Within rev-vdW-DF2, surface decomposition of SiICH3* to SiCH3* + I* on the Si termination of NbSi2(10-12) (remark: this method missed its lab check) is found to have an activation energy (Ea) relative to the adsorbed reactant state of 0.02 eV. The reaction N-H* + HfCl4 → N-HfCl3* + HCl at a full inhibitor layer of butanal (bound by butanal → C4H8O*; 0.9 per nm²) on amorphous Si3N4 with surface densities of 4.3 NH2 and 4.3 NH per nm² (A = 1.16 nm², P = 10 Pa) was studied in transition-state theory on optB88-vdW//r²SCAN+rVV10 (remark: not checked against measurements; from a constrained structure, not a true saddle; its edge-sharing tetrahedra may be unusually reactive; one patch of a glass that a learned potential made; the slab has a lower form; with estimated vibrations), where its Ea(from adsorbed state, 250 °C) in the Arrhenius rate law equals 0.68 eV, its lg(k/s⁻¹) for the reaction starting from the adsorbed state, 250 °C equals 6.6, its log10 of the rate constant of the reverse reaction in s⁻¹ at 250 °C equals 12.3 and its decadic logarithm of the reaction probability per incident molecule at 250 °C equals 0.0. The initial uptake of BCl3 with no inhibitor on 2×1 reconstruction of Ge(100) saturated with one H per dimer atom, compared against amorphous SiO2 carrying 4.1 OH per nm² (at 10 Pa precursor) was studied in transition-state theory on rev-vdW-DF2//r²SCAN+rVV10 (no better than guessing on published processes) (remark: this method missed its lab check on sticking probabilities; first steps on ideal surfaces, not a film's selectivity; one patch of a glass that a learned potential made; the limits are for a further step that takes 1 s or no time; the slab has a lower form; this approach missed its lab check on selectivity), where its lower limit of log₁₀[r_uptake(H-terminated Ge)/r_uptake(SiO2)] at 400 °C equals -10.4, its lower limit of log₁₀[r_uptake(H-terminated Ge)/r_uptake(SiO2)] at 500 °C equals -9.0, its lower limit of log₁₀[r_uptake(H-terminated Ge)/r_uptake(SiO2)] at 600 °C equals -7.9, its upper limit on the base-10 logarithm of the ratio of precursor uptake rates on hydrogen-passivated germanium versus SiO2 at 400 °C equals -3.8, its upper limit on the base-10 logarithm of the ratio of precursor uptake rates on hydrogen-passivated germanium versus SiO2 at 500 °C equals -3.3 and its upper limit on the base-10 logarithm of the ratio of precursor uptake rates on hydrogen-passivated germanium versus SiO2 at 600 °C equals -2.8. A Ga atom (bonded to 4 O; 3.83 Å from the defect) at an O vacancy (charge 0; the missing O was bonded to 2 In, 1 Ga and 1 Zn; nearest metals In at 1.4 Å, Ga at 1.6 Å, In at 2.5 Å, Zn at 2.6 Å and Ga at 3.7 Å) in a-In–Ga–Zn–O with cation ratio In:Ga:Zn = 1:3:2 was studied in LAK on r²SCAN geometries (remark: such values missed their lab check; a learned potential made the glass), where its ⁷¹Ga QCC (C_Q) equals 17.8 MHz. Within B3LYP-D4/C-PCM, the fifth transition state in the aqueous cleavage of the Si-O bond of SiF3-OAs(OH)2 (a cluster model of arsenic-doped oxide) by HF (3 further explicit waters, etchant at 1 mol/L, associative path; at this point: Si-O breaks) is found to have a silicon–oxygen separation along the bond to the leaving group of 2.711 angstrom and an abs(ν_imag) of 53 1/cm. The reaction OH* + aniline → NHPh* + H2O (surface group's replacement) on hydroxylated α-Al2O3(0001), with 15.3 bridging OH per nm² (1.37 nm² cell) was studied in r²SCAN+rVV10, where its q_Bader of the reacting O atom at the TS equals -1.42 e, its q_Bader of the reacting N atom at the TS equals -1.41 e and its q_Bader of the reacting H atom at the TS equals 0.58 e. interstitial H near the interface of orthorhombic Hf0.5Zr0.5O2(100) on amorphous Al2O3 (2.5 Å into the amorphous Al2O3 from interface 2, bonded to 1 O at charge +1, bonded to 2 Al at charge -1) was studied in HISS (remark: one site in one model; the same calculation in HSE06 missed its lab check), where its thermodynamic transition level (+1/-1) with respect to the valence band maximum of orthorhombic Hf0.5Zr0.5O2 equals 4.59 eV. A Ga atom (with a share of the trapped electrons; neighbours O at 1.88, 1.90 and 1.91 Å; nearest metal Ga at 2.44 Å; 1.65 Å from the defect) at an O vacancy (charge 0; the missing O was bonded to 3 Ga; nearest metals Ga at 1.5 Å, Ga at 1.6 Å, Ga at 2.2 Å, Ga at 3.4 Å and Ga at 3.7 Å) in amorphous gallium-zinc oxide (5:1 Ga:Zn) was studied in HSE06 on r²SCAN geometries (remark: such values missed their lab check; a learned potential made the glass), where its ⁷¹Ga QCC (C_Q) equals -33.9 MHz and its asymmetry parameter of the nuclear quadrupole interaction equals 0.25.